Calculated properties

With GGA-PBEsol, we obtain for a Cr-on-In substitution in c-In2O3 (C2-symmetric In site, neutral, 3 unpaired electrons) (remark: sensitive to a small gap between the defect's levels) a stretching force constant between Cr and O (the 2 nearest O) of 3.0 eV/Å², a stretching force constant between Cr and O (the 3rd to 4th nearest O) of 2.4 eV/Å² and a stretching force constant between Cr and O (the 5th to 6th nearest O) of 1.1 eV/Å².